Calculations on the (112̄) Ti₈P₉ surface (No. 12) with DFT (r2SCAN) yield an electron work function of 4.38 eV.
With DFT (r2SCAN), we obtain for the (211) surface of Zr2NbSi2 (P4/mbm) an electron work function of 3.91 eV.
With DFT (r2SCAN), we obtain for the (112) Mn₂FeAl surface (No. 51) an electron work function of 4.54 eV.
With DFT (r2SCAN), we obtain for the (101) Hf₅NbC₅ surface (No. 12) an electron work function of 3.53 eV.